When the reaction MoOI2* → MoOI* + I* on Mo(110) is calculated with optB88-vdW//rev-vdW-DF2 (remark: the same calculation in rev-vdW-DF2 missed its lab check; the top lies below the separated reactants or products), the Ea from the adsorbed reactant is -0.01 eV.
When the elementary step CHC* → CH* + C* on NbSi₂(10-12) with Si termination is calculated with rev-vdW-DF2 (remark: this method missed its lab check), the Ea from the adsorbed reactant is 1.17 eV.
We ran rev-vdW-DF2 on the dissociation of adsorbed RuF into adsorbed Ru and F on Ru(0001) (remark: this method missed its lab check) and found that its Ea from the adsorbed reactant is 1.11 eV.
When Rh–F bond scission in RhF* to give Rh* and F* on Si-modified Rh(111) (15.9 Si adatoms per nm²) (surface cell area 1.01 nm²) is calculated with rev-vdW-DF2 (remark: this method missed its lab check on clean surfaces' barriers), the Ea from the adsorbed reactant is 0.21 eV, the activation energy of the reverse reaction from the separately adsorbed products is 0.88 eV and the transition-state energy relative to that on the clean surface, both referenced to the gas phase is -2.08 eV.
We ran rev-vdW-DF2 on the reaction Ru(cyclo[CCHCHCHCHCH])(chd)* → Ru(chd)* + cyclo[CCHCHCHCHCH]* on Al-terminated RuAl(100) (chd: 1,3-cyclohexadiene) (remark: this method missed its lab check; the saddle has no imaginary mode on a rigid slab) and found that its Ea from the adsorbed reactant is 0.87 eV.
When the reaction Ti(N(CH3)2)2Cl* → Ti(N(CH3)2)2* + Cl* on Si-terminated C49-TiSi2(021) (axes a < c < b) is calculated with optB88-vdW//rev-vdW-DF2 (remark: the same calculation in rev-vdW-DF2 missed its lab check), the Ea from the adsorbed reactant is 0.58 eV.
When O–P bond cleavage in adsorbed PO on Ir(111), leaving O* and P* is calculated with r²SCAN+rVV10//rev-vdW-DF2 (remark: the same calculation in rev-vdW-DF2 missed its lab check), the Ea from the adsorbed reactant is 1.64 eV.
When the reaction CCCC* → CCC* + C* on Si-terminated tetragonal MoSi2(112) is calculated with rev-vdW-DF2 (remark: this method missed its lab check), the Ea from the adsorbed reactant is 1.82 eV.
When SiI₃OH(ads) → SiI₃(ads) + OH(ads) on Si-terminated t-WSi₂(112) is calculated with optB88-vdW//rev-vdW-DF2 (remark: the same calculation in rev-vdW-DF2 missed its lab check; a lower path, on which other bonds change too, may exist; only an estimate, as no saddle converged; further bonds break past the saddle), the Ea from the adsorbed reactant is 0.31 eV and the ETS − E(gas-phase reactant) is -0.59 eV.
When the reaction Mo((CH3)3CN)N* → MoN* + (CH3)3CN* on Mo/N-terminated β-Mo2N(001) is calculated with optB88-vdW//rev-vdW-DF2 (remark: the same calculation in rev-vdW-DF2 missed its lab check; the program warned about an electronic state), the Ea from the adsorbed reactant is 0.94 eV.